Simulation summary

Task: estimate the HSE06 on r2SCAN geometries result for an H atom (neighbours Zn at 1.63 Å (which has 2 O), Zn at 1.69 Å (3 O); nearest O at 2.59 and 2.66 Å) at an O vacancy holding one H (charge 0; as H on metal; the missing O was bonded to 1 Ga and 3 Zn; nearest metals Zn at 1.6 Å, Ga at 1.8 Å, Zn at 2.2 Å, Zn at 2.7 Å and Zn at 3.5 Å) in amorphous In-Ga-Zn-O (In:Ga:Zn = 1:3:6) (remark: not checked against measurements; a learned potential made the glass; this form is never the stable one in HSE06).
Answer: Fermi contact term of the ¹H hyperfine interaction 148 MHz, smallest-magnitude principal value of the ¹H hyperfine tensor 145 MHz, principal value of A(¹H) with the second-largest magnitude 146 MHz and largest-magnitude eigenvalue of the ¹H hyperfine matrix 153 MHz

Q: What does DD-PBE0 on HSE06 geometries give for the C-Ga pair (C_Al–Ga_Al) in alpha-Al2O3 [R-3c, rhombohedral] (charge 0, spin 1/2, about C1 symmetry, nucleus: Ga with 6 O at 1.79 to 2.23 Å, part of the defect, 3.18 Å from the atom with the most spin) (remark: this charge is never the stable one; the isotropic part lacks core polarization)?
A: The ⁶⁹Ga isotropic hyperfine coupling is 54.2 MHz and the Ga-69 dipolar hyperfine constant A_dip (A∥ = A_iso + 2A_dip) is 3.02 MHz.